First-principles data

Task: estimate the r2SCAN result for La2Pd4AuSn3 (P-4m2, #115).
Answer: EFG Vzz (La) -2.96 ×10²¹ V/m², La-site field-gradient asymmetry parameter 0.34, modulus of the lanthanum nuclear quadrupole coupling e²Qq/h 14.7 MHz and frequency of the uppermost La NQR line 3.12 MHz

Task: estimate the HSE06 result for Sr7V4Te12O41 (P-1, #2).
Answer: calculated VBM–CBM gap 3.99 eV

Task: estimate the r2SCAN result for La8Ag2Al (C2/m, #12).
Answer: B0 38 GPa

Q: What does r2SCAN give for PdAu3Al (C2/m)?
A: The average imaginary part of the interband relative permittivity (800–2500 nm) is 52.

Task: estimate the r2SCAN result for Ru2ZnSb (Fm-3m, #225).
Answer: average volume per atom 14.8 Å3/atom

Task: estimate the r²SCAN+rVV10 result for BaAg2SiSe4 (I222, #23).
Answer: energy separation ΔE to the next valence band 1.53 eV

Q: What does r²SCAN+rVV10 give for CrGeS3 (R-3, #148)?
A: The calculated VBM–CBM gap is 1.77 eV.

Q: What does r2SCAN give for TaMn4Ru (F-43m, #216)?
A: The average volume per atom is 13.4 Å3/atom.